DFT results

Task: estimate the r2SCAN ΔSCF result for a Ga atom (with a share of the trapped electrons; neighbours O at 1.92, 1.94, 2.04 and 2.21 Å; nearest metal Ga at 2.64 Å; 1.66 Å from the defect) at an O vacancy (charge 0; the missing O was bonded to 1 In and 3 Ga; nearest metals Ga at 1.6 Å, Ga at 1.7 Å, Ga at 2.3 Å, In at 2.7 Å and Ga at 3.2 Å) in amorphous InGaO_x (In/Ga = 1/2) (remark: not checked against measurements; a learned potential made the glass).
Answer: ΔBE(Ga 2p) relative to the Ga mean in the defect-free film -0.36 eV

Q: What does r2SCAN ΔSCF give for a Ga atom (with a share of the trapped electrons; neighbours O at 1.92, 1.95 and 1.97 Å; H at 1.95 Å; nearest metal Ga at 2.48 Å; 1.46 Å from the defect) at an O vacancy holding one H (charge -1; as H on metal; the missing O was bonded to 3 Ga; nearest metals Ga at 1.5 Å, Ga at 1.8 Å, Ga at 2.2 Å, Ga at 3.3 Å and Ga at 3.4 Å) in glassy Ga₂O₃ (remark: not checked against measurements; a learned potential made the glass; metals trap two of the electrons; without the cell's charged background, about 0.2 eV higher per unit of positive charge)?
A: The ΔBE(Ga 2p) relative to the Ga mean in the defect-free film is -0.44 eV.